DFT results

[r²SCAN+rVV10] α-cristobalite SiO₂(101) with an F coverage of 4.9 nm⁻², ligand transfer F* + GaCl3 → Cl* + GaFCl2, which hands Cl to a top Si atom (originally bonded to 3 O and 1 F), simulation cell with a 1.63 nm² cross-section parallel to the surface (remark: not checked against measurements): adsorption energy before reaction (negative if bound) = -0.52 eV, reaction energy from the separated reactants to the separated products = 0.89 eV, reaction energy before product desorption, relative to the separated reactants = 0.22 eV, energy of the desorbed gaseous product relative to its adsorbed state = 0.66 eV
[r²SCAN+rVV10] a free-standing (100) film of 6 cation layers cut from polar orthorhombic (Pca21) HfO2, polar axis c, 1×2 cell, bare, doped with 1 La for Hf and 1 F for O per 51 Å² cell, dopants in the outermost cation layer (remark: not checked against measurements; the doped film is only metastable; the k-mesh can miss a band edge): ionization potential (IP) at the face nearest the dopants = 6.66 eV, ionization energy I of the face farther from the dopants = 7.67 eV, electron affinity (E_vac − E_C), near-dopant face = 2.36 eV, electron affinity of the far surface = 3.37 eV, theoretical band-gap energy (counting any surface states) = 4.3 eV
[r²SCAN+rVV10] a-SiOₓ (x = 1.75, Si₄₀O₇₀ model), reaction Si-Si + NH3 → Si-NH2 + H-Si of one molecule with one Si-Si bond, one bond selected for low TS energy, r = 2.37 Å, CN(attacked Si) = 2 O + 2 Si, CN(leaving Si) = 3 O + 1 Si, angles to the bond at the leaving atom 103°, 112° and 117° (remark: not checked against measurements; the glass is a bond-switching model): reactant complex energy with respect to the isolated molecule and the empty glass = -0.46 eV
[hybrid DFT (HSE06)] monoclinic HfO2 (P21/c), F on O's site next to Zr on Hf's site, charge 0, spin 1/2, on the O site with 3 Hf at a mean 2.08 Å, about C1 symmetry, nucleus: Hf with 7 O at 2.04 to 2.25 Å, 5.79 Å from the atom with the most spin (remark: hardly checked against measurements for such a metal; the isotropic part lacks core polarization): isotropic hyperfine coupling constant of ¹⁷⁷Hf = 4.95 MHz, axial part (A∥ − A_iso)/2 of the ¹⁷⁷Hf hyperfine tensor = -0.15 MHz
[DFT (r2SCAN)] Si₂CN₄ (Aea2), chromium substitutional on silicon (Cr_Si): Cr–N nearest-neighbour bond length for charge -1 = 1.93 angstrom, Δr(Cr) from the lattice site, q = -1 = 0.25 angstrom, Cr–N nearest-neighbour bond length for charge -2 = 1.99 angstrom, Δr(Cr) from the lattice site, q = -2 = 0.31 angstrom
[DFT (r2SCAN)] In diffusion in bulk Cu (remark: this method missed its lab check): energy of substitutional In above the most favourable In configuration there = 0.00 eV, energy of the In_Cu–v_Cu pair above the most favourable In configuration there = 0.86 eV
[RPBE//rev-vdW-DF2] reaction Ni(dmap)2* → Ni(dmap)* + dmap* on Al/Ni-terminated NiAl(110) precovered with 21.9 Ni per nm², 1.64 nm² cell, dmap: 1-dimethylamino-2-propoxide (remark: may include the slab's own magnetism; the program warned about an electronic state; DFT didn't follow the whole path): forward barrier E_a,fwd, referenced to the adsorbed reactant = 0.07 eV, apparent activation barrier, referenced to the gas-phase reactant = -0.44 eV
[rev-vdW-DF2] CCHNH₂/CoSi₂(110) with mixed Co/Si termination: net charge of the adsorbed species by Bader analysis = -1.19 e, work function change upon adsorption at one adsorbate per 1.21 nm² = -0.95 eV, ω_max of the adsorbate (harmonic) = 3602 1/cm